Computed values

Ta$_{4}$N$_{3}$ [I4/mmm, no. 139], diffusion of interstitial hydrogen, highest-energy transition state of (001) in-plane migration, H with 2 Ta and 1 N neighbors / r²SCAN / net Bader charge of hydrogen: -0.41 e / V$_{Bader}$(H): 3.4 Å^3